[PBEsol+D3] Mg6SiSnGe in Imm2: mixing enthalpy with respect to Immm Mg₆SiGe₂ and Immm Mg₆SiSn₂ = 6.061 meV per atom